Calculated properties

Q: What does rev-vdW-DF2 give for C adatom on the Ru(0001) surface with an initial O areal density of 11.8 nm⁻² (1.02 nm² cell)?
A: The minimum bond length from adsorbed-species carbon to surface ruthenium is 1.86 Å.